Simulation summary

initially bare TiN(100), then modified (added O: 5.6 per nm²), recoil ejection of O from the surface, kick along the outward normal to the O atom, which has 2 O-Ti bonds to the surface and is outermost, 0.71 nm² cell at 0 K, one trajectory after a recoil of 9.942 eV by r2SCAN molecular dynamics => restoring force on the oxygen atom at t = 5.08 fs 6.00 eV/Å, restoring force on the oxygen atom at t = 11.17 fs 5.95 eV/Å, restoring force on the oxygen atom at t = 17.88 fs 2.38 eV/Å, restoring force on the oxygen atom at t = 27.99 fs 1.55 eV/Å, restoring force on the oxygen atom at t = 40.73 fs 0.90 eV/Å, restoring force on the oxygen atom at t = 53.53 fs 0.40 eV/Å